First-principles data

Si: the Si(001) surface with 1 B, 2 Cl and 3 Si added, structure fb9d25 by r²SCAN => energy relative to the initial configuration -2.74 eV